Formula  System  Theory  Remark  Result
activated complex in the gas-phase protolytic reaction between BCl(NH₂)₂ and NH₃ that yields B(NH₂)₃ and HCl  singlet PES  ωB97X-D3(BJ)  -  interatomic distance R(H-Cl) of the incipient bond 2.02 Å; MBO of the forming H–Cl bond 0.21
amorphous oxide of In and Zn in the atomic ratio 5:1  O atom (bonded to 3 In; 3.18 Å from the defect) at interstitial H (charge -1; as a hydroxyl; nearest metals In at 2.6 Å, In at 2.7 Å, In at 2.7 Å, In at 3.0 Å and In at 3.1 Å)  DFT-r2SCAN  not checked against measurements; a learned potential made the glass; it may ionize in a larger cell; metals trap two of the electrons, and in HSE06 such forms are almost never as stable as charge +1; includes a lasting rearrangement of the glass; without the cell's charged background, about 0.2 eV higher per unit of positive charge; with the core hole its sign may differ  initial-state chemical shift of the O 1s binding energy from its mean in the defect-free film 0.20 eV; defect-induced initial-state shift in the O 1s binding energy of the same atom 0.12 eV
additional iridium atom in the amorphous Al₂SiO₅ matrix  in charge state +3, E_F = (E_VBM + E_CBM)/2, averaged over the most favourable site per cell  DD-PBE0 on r2SCAN geometries  not checked against measurements; a learned potential made the glass  E_sol vs. isolated Ir atom -1.06 eV
(101) surface of α-cristobalite SiO₂ with 4.9 Q³ silanols/nm²  band of the Si-O stretch of OH bonded to Si (mixed with the bend of OH bonded to Si; motion of the slab's own bonds; 5 modes per cell) at the reacting site before the step O-H* + Si(nPr)Cl3 → O-SiCl3* + C3H8, in-plane cell area of 1.6 nm²  DFT-PBEsol  such values missed their lab check in r2SCAN+rVV10  intensity-weighted mean harmonic frequency 905 1/cm
the gas-phase abstraction Cu(dmap)2 + CH3 → Cu(CH3N(CH3)CHCH(CH3)O)(dmap) + CH4  dmap: 1-dimethylamino-2-propoxide  ωB97M-V//ωB97X-D3(BJ)  this method missed its lab check on activation energies  singlet TS enthalpy relative to isolated reactants (T = 298 K) 150.9 kJ/mol
initially bare tetragonal SrTiO3(001), SrO-ended, after adsorbing 0.8 HCl per nm²  1.21 nm² cell  r2SCAN+rVV10  -  mean atoms-in-molecules (AIM) charge by Bader partitioning for added Cl with Sr coordination number 2 -0.83 e; average Cl–Sr distance for added Cl with 2 bonded Sr neighbours 3.020 Å
aqueous [In(C2HO4)(H2O)5]²⁺  octahedral, singlet, ligand bound by 1 carboxyl O, protonated at carboxyl O; ligand, in any protonation state: oxalate  ωB97M-V/SMD//B3LYP-D4 with no outer waters  -  HOMO energy -10.851 eV; LUMO energy level (E_LUMO, potentially a diffuse state) -0.103 eV; continuum solvation energy -1121.2 kJ/mol; dipole moment μ about the centre of mass 29.12 D
unmodified NiAl (110) surface  ordered monolayer of the carboxylic acid C11H5F17O2 (R-COOH → RCOO* + ½ H2, R = 1H,1H,2H,2H-perfluorodecyl)  r2SCAN+rVV10 on rev-vdW-DF2 geometries  this kind of calculation missed its lab check  packing density with the lowest energy per molecule among 2.47, 2.89 and 3.46 2.89 molecules/nm²